Calculated properties

| Crystal | Space group | System | Theory | Remark | Result |
|---|---|---|---|---|---|
| LaNb2Al4 | I4/mmm | (100) surface, 14.0 Å film | DFT-PBEsol | - | E_vac − EF 4.22 eV |
| monoclinic Hf2SnGeO8 | P2/m, No. 10 | neutral H at an interstitial site (H_i), 24-atom supercell, referenced to the pure elements | r2SCAN+D3(BJ) | - | E_form 1.25 eV |
| tetragonal AgAu2VSe4 | P-42m, No. 111 | - | DFT-HSE06 | - | density 6.299 g/cc; average nearest-neighbor distance ⟨dNN⟩ 2.449 angstrom; length of lattice vector a 6.012 angstrom; cell parameter along the c axis 6.335 angstrom; mean bond length at the Au site for 4-fold coordination 2.552 angstrom; mean bond length at the Ag site for 4-fold coordination 2.611 angstrom |
| trigonal RuIr(10-10) surface | P-3m1, No. 164 | thickness t = 7.0 Å | WC | doubtful: it includes the strain energy of another functional's geometry | specific surface energy 3.06 J m⁻² |